Crystal & System & Method & Remark & Core-level Co 2p3/2 binding-energy shift (relative to the substrate's own line) [eV] & Initial-state part of the Co 2p3/2 shift (relative to the substrate's own line) [eV] & Final-state (screening) part of the Co 2p3/2 shift (relative to the substrate's own line) [eV] \\
\hline
pristine Co(0001) & surface Co atom (bonded to 9 Co, and to Cl and Mo of the adsorbate; 0.1 Å above the adsorbate-free surface's top heavy atom; one of 2 alike) beside intact adsorbed MoOCl4, coverage 1.19 × 10¹⁴ cm⁻² & r2SCAN ΔSCF on r2SCAN+rVV10 geometries & its lab check passed, but had no case like this; at best metastable, as a reacted form is lower; about the mean of a spin-split line & -0.22 & -0.15 & -0.07 \\